{"formula": "bare Ru(0001)", "case": "reaction [C5H7O2]* + Ru(tmm)(CO)3 → [C5H7O2]Ru(tmm)(CO)2* + CO (Ru(tmm)(CO)3 = tricarbonyl(trimethylenemethane)ruthenium) at a full inhibitor layer of acetylacetone (enol) (bound by Hacac → C5H7O2* + ½ H2; 2.5 per nm²), less one molecule per cell,, 1.57 nm² cell, gas at 10 Pa", "xc": "transition-state theory on rev-vdW-DF2//r²SCAN+rVV10", "remark": "not checked against measurements; a higher saddle may lie on the way; from a constrained structure, not a true saddle; other bonds change too; the top may be a constrained point on the way into the layer; with estimated vibrations", "log10(r_net / s⁻¹) per site at 150 °C, competing reactions neglected": -1.0, "log10(r_net / s⁻¹) per site at 250 °C, competing reactions neglected": -0.9, "log10(r_net / s⁻¹) per site at 350 °C, competing reactions neglected": -0.9}
{"formula": "W(110) (clean surface)", "case": "bis(acetylacetonato)dioxomolybdenum adsorbed on a full inhibitor layer of aniline (bound by aniline → C6H6N* + ½ H2; 2.7 per nm²), 1.48 nm² periodic slab, gas held at 10 Pa", "xc": "transition-state theory on r²SCAN+rVV10", "remark": "not checked against measurements; with estimated vibrations", "log10 of the equilibrium site occupancy (fraction of sites) by the intact molecule at 250 °C, neglecting reactions": 0.0}
{"formula": "amorphous HfO2 with 6.7 OH per nm²", "case": "reaction [C4H7O2]* + HfCl4 → Cl* + [C4H7O2]HfCl3* at a full inhibitor layer of butanoic acid (bound by nPrCOOH + OH* → C4H7O2* + H2O; 5.0 per nm²), 1.19 nm² cell", "xc": "ωB97M-V//r²SCAN+rVV10", "remark": "not checked against measurements; in the adsorbed product the ligand only bridges to the surface; one patch of a glass that a learned potential made", "ΔE_r for forming the adsorbed products from the non-interacting reactants [eV]": -0.43}
{"formula": "dried a-SiO2 with strained, exposed Si sites and 1.4 free OH/nm²", "case": "reaction O-H* + Hf(MeCp)2Me(OMe) → O-Hf(MeCp)2(OMe)* + CH4 (Hf(MeCp)2Me(OMe) = methoxo(methyl)bis(methylcyclopentadienyl)hafnium), 1.45 nm² periodic slab, gas held at 10 Pa", "xc": "transition-state theory on HSE06-D3(BJ)//r²SCAN+rVV10", "remark": "r2SCAN+rVV10 missed its lab check on sticking probabilities; one patch of a glass that a learned potential made; the slab has a lower form; with estimated vibrations", "log10(r_net / s⁻¹) per site at 150 °C, competing reactions neglected": -8.2, "log10(r_net / s⁻¹) per site at 250 °C, competing reactions neglected": -4.1, "log10(r_net / s⁻¹) per site at 350 °C, competing reactions neglected": -2.6, "log10(r_net / s⁻¹) per site at 450 °C, competing reactions neglected": -2.9}
{"formula": "clean TiN (100) facet", "case": "Mo(CO)6 adsorbed on a full inhibitor layer of 3-hexyne (bound by hexyne → C6H9* + ½ H2; 2.8 per nm²), 1.78 nm² supercell", "xc": "optB88-vdW//r²SCAN+rVV10", "remark": "not checked against measurements; its electronic state is in doubt", "adsorption energy for molecular (undissociated) adsorption, negative if favorable [eV]": -0.63}
{"formula": "Cu(110) (clean surface)", "case": "reaction Ru(EtCp)2 → C14H17Ru* + H* (by C-H scission; Ru(EtCp)2 = bis(ethylcyclopentadienyl)ruthenium), 1.08 nm² supercell", "xc": "r²SCAN+rVV10", "remark": "this method missed its lab check on barriers", "E_TS − E(separated reactants) [eV]": -0.43}
{"formula": "hydroxylated wurtzite ZnO(0001), with 5.6 bridging OH per nm²", "case": "reaction Ru(tmm)(CO)3 → RuC7H6O3* (in which the surface's O-H bond parts; Ru(tmm)(CO)3 = tricarbonyl(trimethylenemethane)ruthenium) at a full inhibitor layer of (dimethylamino)trimethylsilane (bound by SiMe3(NMe2) + H* → SiC3H9* + C2H7N; 2.8 per nm²), less one molecule per cell,, 1.44 nm² cell, gas at 10 Pa", "xc": "transition-state theory on optB88-vdW//r²SCAN+rVV10", "remark": "not checked against measurements; other bonds change too; the polar slab has an unscreened field; with estimated vibrations", "log k_b (base 10, backward reaction, s⁻¹) at 250 °C": 4.2}
{"formula": "amorphous Al2O3 (7.2 OH per nm²) that has undergone O-H* + MoO2Br2 → O-MoO2Br* + HBr", "case": "H2 adsorbed, 1.11 nm² supercell", "xc": "transition-state theory on HSE06-D3(BJ)//r²SCAN+rVV10", "remark": "not checked against measurements; one patch of a glass that a learned potential made; the slab has a lower form", "Arrhenius E_des for intact molecular desorption at 250 °C [eV]": 0.04, "lg(k_des/s⁻¹), molecular desorption, T = 150 °C": 12.7, "lg(k_des/s⁻¹), molecular desorption, T = 250 °C": 12.8, "lg(k_des/s⁻¹), molecular desorption, T = 350 °C": 12.8, "lg(k_des/s⁻¹), molecular desorption, T = 450 °C": 12.9}